crystal, symmetry, functional, computed direct band gap [eV]
orthorhombic cadmium metavanadate (CdV₂O₆), "Amm2, No. 38", SOGGA, 1.601
GaAl2P3, I-4m2, DD-PBE0, 2.457